single sheet of h-BN, reaction ZnEt2 → ZnEt* + Et* (dissociative adsorption), simulation cell of area 1.35 nm² by r2SCAN+rVV10 (remark: not checked against measurements) -> ΔE_ads of the pre-reaction complex (negative when bound) -0.49 eV, reaction energy relative to the separated reactants 0.81 eV
(101)-oriented alpha-cristobalite SiO₂ with a silanol number of 4.9 OH/nm2 (all single silanols), reaction O-SiMe(NMe2)2* + NH3 → O-SiMe(NH2)(NMe2)* + HNMe2 (co-reactant's ligand exchange; following O-H* + SiMe(NMe2)3 → O-SiMe(NMe2)2* + HNMe2; the grafted Si is bonded to one O of the surface), simulation cell of area 1.63 nm² by HSE06-D3(BJ)//r2SCAN+rVV10 with a ωB97M-V cluster correction (remark: not checked against measurements) -> ΔE_ads of the pre-reaction complex (negative when bound) -0.66 eV, reaction energy with reactants and products at infinite separation 0.05 eV, ΔE (separated reactants → adsorbed products, before desorption) -0.33 eV, energy required to desorb the gaseous product 0.38 eV
Si(100)-(2×1), with one Cl on each dimer atom, etch step (*Si)2(*SiCl)SiCl + Cl(g) → (*Si)2SiCl2 + *SiCl• (Cl• breaking the Si-Si dimer bond; biaxially strained by -2%), 1.14 nm² cell by rev-vdW-DF2//r2SCAN+rVV10 (remark: not checked against measurements; without the halogen atom's spin-orbit coupling) -> ΔE_ads before reaction (negative if bound) -0.42 eV, reaction energy from the separated reactants to the product -1.36 eV
LiF(100), ligand transfer F* + SiCl2(CH3)2 → Cl* + SiFCl(CH3)2, which hands Cl to a top Li atom (originally bonded to 5 F), 1.18 nm² cell by HSE06-D3(BJ)//r2SCAN+rVV10 (remark: not checked against measurements) -> ΔE_ads before reaction (negative if bound) -0.62 eV, reaction energy before product desorption, relative to the separated reactants 0.11 eV, energy of the separated products relative to the separated reactants, in the most stable surface configuration found -0.28 eV
Si0.5Ge0.5(100)-(2×1), with one F on each dimer atom, etch step (*Ge)(*Si)(*SiF)GeF + HF(g) → (*Ge)(*SiF)GeF2 + *SiH (HF breaking the Ge-Si back bond), at the Ge that starts bonded to F at 1.75, Si at 2.40, Si at 2.47 and Ge at 2.44 Å, whose 2.40 Å bond breaks, 1.22 nm² cell by RPBE//r2SCAN+rVV10 (remark: not checked against measurements; one random arrangement of the alloy) -> ΔE_ads prior to reaction (< 0 when bound) -0.13 eV, reaction energy from separated reactants to product 0.40 eV
bare α-Al2O3(0001), reaction Zr(NEtMe)4 → Zr(NEtMe)3* + NEtMe* (dissociative adsorption), simulation cell of area 1.37 nm² by r2SCAN+rVV10 (remark: not checked against measurements) -> ΔE_ads of the pre-reaction complex (negative when bound) -6.55 eV, reaction energy relative to the separated reactants -5.89 eV, ΔE from the isolated reactants to the product at the lowest-energy site found -6.35 eV
β-Si3N4(0001) with 6.0 NH2 and 6.0 NH per nm², etch step (*N)ZrF3 + HCl(g) → *NH + ZrClF3(g) (HCl breaking the last Zr-N back bond; once the site has reacted with 2 HF; Zr in place of the reacting Si atom; the site also has a dative bond to *NH2), 1.50 nm² cell by r2SCAN+rVV10 (remark: not checked against measurements; a lower adsorbed state, with the proton already passed, may exist) -> ΔE_ads prior to reaction (< 0 when bound) -0.37 eV
NH₂/OH/NH-terminated a-Si₂N₂O (1.7, 3.4 and 3.4 groups/nm², respectively), etch step (*N)(*O)2Si(NH2) + HF(g) → (*N)(*O)SiF(NH2) + *OH (HF breaking the Si-O back bond), cleavage of the 1.63 Å bond of the Si initially coordinated by O at 1.63 and 1.64 Å and N at 1.71 and 1.72 Å, cell area 1.18 nm² by rev-vdW-DF2//r2SCAN+rVV10 (remark: not checked against measurements; one patch of a glass that a learned potential made; one site of one small amorphous model; the surface is metastable, as it has a lower form) -> ΔE_ads prior to reaction (< 0 when bound) -0.94 eV, reaction energy at the most favourable site found (product relative to separated reactants) -0.49 eV
clean AlSb(110) surface, reaction H2O(g) → OH* + H* (dissociative adsorption; OH goes to the Al atom and H to the Sb atom) at two bonded surface atoms (bare Al and bare Sb), surface supercell of 1.61 nm² by HSE06-D3(BJ)//r2SCAN+rVV10 (remark: not checked against measurements) -> adsorption energy of the reactant before it reacts (negative values mean binding) -1.19 eV, reaction energy relative to the separated reactants -0.83 eV
hydroxylated monoclinic ZrO2(-111), with 2.3 terminal OH, 2.3 bridging OH and 2.3 H2O per nm², reaction O-H* + SiH(NMe2)3 → O-SiH(NMe2)2* + HNMe2 (first ligand exchange), 1.33 nm² cell by HSE06-D3(BJ)//r2SCAN+rVV10 (remark: not checked against measurements) -> adsorption energy of the reactant before it reacts (negative values mean binding) -1.01 eV, energy of the separated products relative to the separated reactants -1.25 eV, reaction energy at the most stable site found, from separated reactants to separated products -1.49 eV, reaction energy ΔE, separated reactants → adsorbed products (before desorption) -1.82 eV, ΔE_des of the gaseous product 0.57 eV
Ge(100)-(2×1), with one H on each dimer atom, etch step (*Ge)2(*GeH)Ge(CH3) + HF(g) → (*Ge)2GeF(CH3) + *GeH2 (HF breaking the Ge-Ge dimer bond), 1.28 nm² cell by r2SCAN+rVV10 (remark: not checked against measurements) -> ΔE_ads prior to reaction (< 0 when bound) -0.21 eV, reaction energy from separated reactants to product -0.40 eV
hydroxylated wurtzite ZnO(0001), with 5.6 bridging OH per nm², reaction O-H* + Ti(OiPr)4 → O-Ti(OiPr)3* + iPrOH (first ligand exchange), 1.08 nm² cell by RPBE//r2SCAN+rVV10 (remark: not checked against measurements; the polar slab has an unscreened field) -> adsorption energy of the reactant before it reacts (negative values mean binding) 0.82 eV, energy of the separated products relative to the separated reactants -0.04 eV, reaction energy ΔE, separated reactants → adsorbed products (before desorption) 0.70 eV, ΔE_des of the gaseous product -0.74 eV
hydroxylated In₂O₃ (bixbyite) (111), 3.4 bridging OH/nm^2, reaction OH* + N2H4 → NHNH2* + H2O (surface group's replacement), surface supercell of 1.78 nm² by r2SCAN+rVV10 (remark: not checked against measurements) -> adsorption energy of the reactant before it reacts (negative values mean binding) -1.46 eV, energy of the separated products relative to the separated reactants -0.32 eV, reaction energy ΔE, separated reactants → adsorbed products (before desorption) -1.03 eV, ΔE_des of the gaseous product 0.71 eV
clean InAs(110) surface, reaction SbH3(g) → SbH2* + H* (dissociative adsorption; SbH2 goes to the In atom and H to the As atom) at two bonded surface atoms (bare In and bare As), surface supercell of 1.57 nm² by RPBE//r2SCAN+rVV10 (remark: not checked against measurements) -> adsorption energy of the reactant before it reacts (negative values mean binding) -0.03 eV, reaction energy relative to the separated reactants 0.04 eV, reaction energy relative to the separated reactants, product at the best site found -0.33 eV
hydroxylated anatase TiO2(001), with 4.7 terminal OH per nm², reaction O-Ti(OtBu)3* + H2O → O-Ti(OH)(OtBu)2* + tBuOH (co-reactant's ligand exchange; following O-H* + Ti(OtBu)4 → O-Ti(OtBu)3* + tBuOH; the grafted Ti is bonded to one O and one OH of the surface), 1.28 nm² cell by r2SCAN+rVV10 (remark: not checked against measurements) -> adsorption energy of the reactant before it reacts (negative values mean binding) -0.66 eV, energy of the separated products relative to the separated reactants 0.52 eV, reaction energy at the most stable site found, from separated reactants to separated products -0.06 eV, reaction energy ΔE, separated reactants → adsorbed products (before desorption) -0.25 eV, ΔE_des of the gaseous product 0.77 eV
bare (110) surface of In₀.₅Ga₀.₅As, etch step COF2(g) → COF (on 1 As) + F (on 1 In) (COF2 breaking its C-F bond), in-plane cell area of 1.46 nm² by r2SCAN+rVV10 (remark: not checked against measurements; the adsorbed state is a chemically bound adduct; the alloy is an ordered stand-in; the path starts from an adduct) -> ΔE_ads prior to reaction (< 0 when bound) -0.58 eV
H-covered diamond(001)-2×1, reaction SiH3(g) + H* → SiH4(g) (abstraction by a radical) at a surface C atom, 1.01 nm² cell by ωB97M-V//r2SCAN+rVV10 with a CCSD(T) cluster correction (remark: not checked against measurements) -> adsorption energy of the reactant before it reacts (negative values mean binding) -0.19 eV, energy of the separated products relative to the separated reactants 0.68 eV, reaction energy ΔE, separated reactants → adsorbed products (before desorption) 0.41 eV, ΔE_des of the gaseous product 0.27 eV
bare Ni(100), etch step HF(g) → F (on 2 Ni) + H (on 2 Ni) (HF breaking its H-F bond), 0.96 nm² cell by RPBE//r2SCAN+rVV10 (remark: not checked against measurements) -> ΔE_ads before reaction (negative if bound) 0.23 eV, reaction energy from the separated reactants to the product -0.39 eV
H-covered 3C-SiC(001)-2×1, reaction NH3(g) + H* → NH2* + H2(g) (exchange with a surface group; the two bonds swap partners) at a surface Si atom, 1.52 nm² cell by rev-vdW-DF2//r2SCAN+rVV10 (remark: not checked against measurements) -> adsorption energy of the reactant before it reacts (negative values mean binding) -0.20 eV, energy of the separated products relative to the separated reactants -0.32 eV, reaction energy ΔE, separated reactants → adsorbed products (before desorption) -0.37 eV, ΔE_des of the gaseous product 0.05 eV
amorphous HfO₂ surface with an F coverage of 6.7 nm⁻², ligand transfer F* + AlCl3 → Cl* + AlFCl2, which hands Cl to a top Hf atom (originally bonded to 5 F and 1 O), cell area 1.19 nm² by RPBE//r2SCAN+rVV10 (remark: not checked against measurements; one patch of a glass that a learned potential made; the surface is metastable, as it has a lower form) -> ΔE_ads before reaction (negative if bound) -0.60 eV, ΔE (separated reactants → separated products) 0.08 eV, reaction energy before product desorption, relative to the separated reactants -0.83 eV, energy change on desorption of the gaseous product 0.92 eV
bare amorphous InGaZnO4, etch step *GaCl + *O + HCl(g) → *GaCl-Cl + *O-H (HCl splitting its H-Cl bond; once the site has reacted with 1 HCl), at a site with one Ga that starts bonded to O at 1.82, O at 1.85, O at 1.87 and Cl at 2.14 Å, 1.16 nm² cell by HSE06-D3(BJ)//r2SCAN+rVV10 (remark: not checked against measurements; one patch of a glass that a learned potential made) -> ΔE_ads prior to reaction (< 0 when bound) -0.76 eV
bare β-Ga2O3(010), etch step CF3I(g) → CF3 (on 1 O) + I (on 2 Ga), with the surface's Ga-O formed, and Ga-O and Ga-O parted (CF3I breaking its C-I bond), 1.37 nm² cell by HSE06-D3(BJ)//r2SCAN+rVV10 (remark: not checked against measurements; the surface is metastable, as it has a lower form) -> ΔE_ads prior to reaction (< 0 when bound) -0.95 eV, reaction energy from separated reactants to product -3.48 eV
hydroxylated hexagonal La₂O₃(0001) surface with 10.0 OH/nm², reaction OH* + aniline → NHPh* + H2O (surface group's replacement), surface supercell of 1.20 nm² by HSE06-D3(BJ)//r2SCAN+rVV10 (remark: not checked against measurements; a more strongly bound state lies off this path) -> adsorption energy of the reactant before it reacts (negative values mean binding) -1.04 eV
β-ZrF4(-111), ligand transfer F* + SOCl2 → Cl* + SOFCl, which hands Cl to a top Zr atom (originally bonded to 6 F), 1.80 nm² cell by RPBE//r2SCAN+rVV10 (remark: not checked against measurements) -> ΔE_ads before reaction (negative if bound) 0.48 eV, ΔE (separated reactants → separated products) 0.73 eV, reaction energy before product desorption, relative to the separated reactants 1.57 eV, energy of the separated products relative to the separated reactants, in the most stable surface configuration found 0.37 eV
bare AlN(101̄0) surface, reaction Ti(NMe2)4 → Ti(NMe2)3* + NMe2* (dissociative adsorption), surface supercell of 0.93 nm² by HSE06-D3(BJ)//r2SCAN+rVV10 (remark: not checked against measurements) -> adsorption energy of the reactant before it reacts (negative values mean binding) -5.11 eV, reaction energy relative to the separated reactants -5.32 eV
ZnF₂(110), ligand transfer F* + SnCl4 → Cl* + SnFCl3, which hands Cl to a top Zn atom (originally bonded to 5 F), cell area 1.65 nm² by HSE06-D3(BJ)//r2SCAN+rVV10 (remark: not checked against measurements) -> ΔE_ads before reaction (negative if bound) -1.21 eV, reaction energy before product desorption, relative to the separated reactants -1.51 eV, energy of the separated products relative to the separated reactants, in the most stable surface configuration found 0.13 eV
Ru(0001) with a 0.25 ML p(2×2) O overlayer in hcp hollow sites, reaction InMe3 → InMe2* + Me* (dissociative adsorption), surface supercell of 1.01 nm² by r2SCAN+rVV10 (remark: not checked against measurements) -> adsorption energy of the reactant before it reacts (negative values mean binding) -1.43 eV, reaction energy relative to the separated reactants -1.80 eV